Formula  Space group  Method  V/N [Å^3/atom]
SnSi₂Ge₃  Cmc2₁, No. 36  PET-OMAD-S (machine-learned potential)  23.3
BiSb₃Se₂Te₄  Cm, No. 8  PBE+D3(BJ)  30.2
spinel cadmium cobaltite  -  DFT (PBE)  10.7
ordered YInGa₁.₅Al₀.₅N₄  Pm, No. 6  DFT-LDA  13.6